Simulation summary

According to DFT (r2SCAN), BaTiO3 (C2) has a total magnetic moment per atom of 0.00 μ_B/atom. At the r2SCAN+rVV10 level, BiThTe2 (P-3m1) shows a formation energy per atom of -0.98 eV atom⁻¹. According to hybrid DFT (HSE06), AlF6KLiRb (F-43m) has a computed smallest direct gap of 10.06 eV. At the r2SCAN+D4 level, HO3P (C2221) shows a formation energy per atom of -1.89 eV atom⁻¹. When HO3P (phase not stated) is measured, the formation enthalpy is -948.5 kJ/mol (single crystal, 298 K). According to DFT (r2SCAN), 1T-palladium ditelluride has a total magnetic moment per atom of 0.00 μ_B/atom. According to r2SCAN+U, LiNiCrF6 (P42nm) has a formation energy per atom of -2.85 eV atom⁻¹. At the hybrid DFT (HSE06) level, CrLa2O6V (P21/c) shows a total magnetic moment per atom of 0.00 μ_B/atom. According to r2SCAN+rVV10, Rb3(OH)3·2H2O (Cm) has a V/N of 12.5 Å^3/atom. According to r2SCAN+rVV10, CrNiO3 (R-3) has a maximum local magnetic moment of 1.66 Bohr magnetons, a spontaneous magnetization of 0.00 T and a spin polarization ratio at the Fermi energy (absolute value) of 100 %. According to DFT (r2SCAN), Fe9LaSi4 (I4/mcm) has a formation energy per atom of -0.29 eV atom⁻¹. At the DFT (PBE) level, LuO3Y (R-3) shows a computed band gap Eg of 4.32 eV. According to DFT (r2SCAN), Ge3Mn5N8 (P1) has a mass density of 5.36 g/cc, an E_compound − E_competing phases of 72 meV atom⁻¹ and a cohesive energy of 4.51 eV atom⁻¹. At the DFT (r2SCAN) level, AlInO6Si2 (P-1) shows a computed band gap Eg of 3.73 eV. At the DFT (r2SCAN) level, RbRuO3 (R-3) shows a formation energy per atom of -1.29 eV atom⁻¹. According to DFT (r2SCAN), inverse Heusler Mn2RuSn (F-43m) has a mass density of 8.86 g/cc, an E_compound − E_competing phases of 24 meV atom⁻¹, a cohesive energy of 4.13 eV atom⁻¹ and an electronic density of states at the Fermi level N(EF) of 0.73 per eV per atom. At the DFT (r2SCAN) level, AsLuTe (Pnma) shows a V/N of 24.2 Å^3/atom.